## trigonal CN2Nb2W (No. 156), Se_C, 1 in 4
DFT-LDA results
remark: doubtful: it includes the strain energy of another functional's geometry
substitutional energy: 3.93 eV

## Fe3Ga (P4/mmm), under -0.75% of biaxial strain in the (001) plane
DFT (PBEsol) results
N(E) within ~0.4 eV of E_F: 0.647 states/eV per atom
spin polarisation of the electronic states near the Fermi level: -20.17 %
largest atomic spin magnetic moment: 2.316 μ_B
expt.: unstrained Fe3Ga (Fm-3m): ordered moment = 2.18 μB (for Fe, 298 K, site D)

## tetragonal HgSe4SiZn (No. 82), Va_Si^×, 35-atom cell
DFT (PBE) results
calculated widest gap in the density of states around E_F: 1.146 eV
calculated HOMO-LUMO energy gap ΔE_HL: 1.146 eV

## monoclinic Br2ClCsGe (010) surface (No. 8), 12.0 Å film
BLYP results
IP: 5.68 eV

## Au2CdInSn (P-6m2)
DFT (PBEsol) results
N(E) within ~0.4 eV of E_F: 0.355 states/eV per atom

## monoclinic silicon dioxide (No. 4), Al_Si (site 2 of 2), 1 in 12
DFT (PBEsol) results
lattice parameter a: 5.087 angstrom
b-axis lattice constant: 8.492 angstrom
unit-cell parameter c: 5.134 angstrom
average nearest-neighbor distance at the 4-coordinate dopant site: 1.737 angstrom
per-atom volume change ΔV/V_0: 4.158 %

## Na2Ag3Cl5 (C2/m), (010) surface, 3.9 Å film
DFT (r2SCAN) results
calculated lowest direct bandgap: 3.345 eV

## cubic tellurium (001) surface (No. 221), 12.8 Å film
DFT (r2SCAN) results
specific surface energy: 0.16 J/m²

## cubic tin ditelluride (001) surface (No. 205), 14.9 Å film
DFT-LDA results
IP: 4.48 eV

## orthorhombic CN2NbTi2 (010) surface (No. 44), 8.6 Å film
DFT (PBEsol) results
electron work function: 3.14 eV

## tetragonal CoNiSi4 (No. 123)
DFT (PBEsol) results
E_form: -0.56 eV per atom

## tetradymite (Bi2STe2), free-standing 2D crystal, 1 layer
HSEsol results
IP: 5.92 eV

## rhombohedral barium titanium oxide, Va_Ti^×, under -1.6% of biaxial strain in the (0001) plane, 35-atom cell, from the pure elements
DFT (PBE) results
energy of formation: 13.63 eV

## ThRhAl (P31m), neutral Th vacancy, 27-atom cell, from the pure elements
DFT (PBEsol) results
energy of formation: 3.90 eV

## trigonal bismuth telluride iodide (No. 156), free-standing 2D crystal, 1 layer
PBEsol+D3(BJ) results
remark: doubtful
E_vac − E_CBM: 4.24 eV

## silicon nitride, (0001) surface slab, about 7 Å thick
DFT-LDA results
IP: 5.99 eV

## monoclinic As4I3P3 (No. 8)
DFT-LDA results
remark: doubtful: it includes the strain energy of another functional's geometry
E_form: 0.11 eV per atom

## tetragonal FeMn (110) surface (No. 123), 8.6 Å film
MEAM (force field) results
specific surface energy: 1.94 J/m²

## α-molybdenum diboride, S_B, 1 in 16
DFT (r2SCAN) results
N(E) within ~0.4 eV of E_F: 0.275 states/eV per atom

## monoclinic Hf2S3Se (No. 8)
PBE+D3(BJ) results
calculated VBM–CBM gap: 0.67 eV

## triclinic AsGa2In2PSb2 (No. 1)
revPBE results
remark: doubtful: it includes the strain energy of another functional's geometry
mixing enthalpy with respect to C2 In2Ga2PAs3 and C2 In2Ga2PSb3: 3.886 meV per atom

## InGaAl2O6 (R3)
DFT (PBE) results
cell volume per atom: 10.1 Å^3/atom

## MgTaNbO6 (P42nm), neutral Ta-on-Nb antisite, 36-atom cell, from the pure elements
LAK results
remark: doubtful: it includes the strain energy of another functional's geometry
energy of formation: -0.81 eV

## trigonal Pt2Rh (No. 164), under +1.5% of biaxial strain in the (0001) plane ({111} on the underlying cubic axes)
DFT (PBE) results
N(E) within ~0.4 eV of E_F: 1.667 states/eV per atom